- a-InGaZnO4 at a low density of 4.75 g/cm³, O atom (neighbours Ga at 1.84 Å (which has 4 O), In at 2.08 Å (5 O), In at 2.13 Å (5 O)), defect-free, quenched sample 4: LAK ΔSCF on r2SCAN geometries (remark: not checked against measurements; a learned potential made the glass) ΔE_B(O 1s) with respect to the pristine-film O average -0.16 eV